DFT results

hybrid DFT (HSE06) gives the vacancy-Zr pair (V_N–Zr_Al) in aluminum nitride (charge -1, spin 1/2, about Cs symmetry, nucleus: N with 4 Al at 1.87 to 1.95 Å, 3.52 Å from the atom with the most spin, mean of 2 alike) a principal component of A(¹⁴N) with the smallest absolute value of 21.6 MHz, a nitrogen-14 hyperfine interaction tensor eigenvalue with the middle absolute value of 21.8 MHz, a largest-magnitude principal value of the ¹⁴N hyperfine tensor of 29.0 MHz and a core polarisation term of the ¹⁴N isotropic HFCC of -2.01 MHz.
hybrid DFT (HSE06) predicts that Sr on Ga's site in wurtzite GaN (P63mc) (charge 0, spin 1/2, about Cs symmetry, nucleus: N with 4 Ga at 1.92 to 1.96 Å, 2.82 Å from the atom with the most spin, mean of 2 alike) has a principal component of A(¹⁴N) with the smallest absolute value of 1.21 MHz, a nitrogen-14 hyperfine interaction tensor eigenvalue with the middle absolute value of 1.22 MHz, a largest-magnitude principal value of the ¹⁴N hyperfine tensor of 9.98 MHz and a core polarisation term of the ¹⁴N isotropic HFCC of -2.82 MHz.